Simulation summary

Calculations on VSiO(PO4)2 (P4/ncc) with r²SCAN+U yield a largest local spin moment inside an integration sphere of 0.73 μ_B and an energy change from the most favourable altermagnetic order to the most favourable competing order of -0.2 meV per magnetic atom.
With r²SCAN+U, we obtain for ZnNi2O3(O2) (C2/m) a largest local spin moment inside an integration sphere of 1.42 μ_B.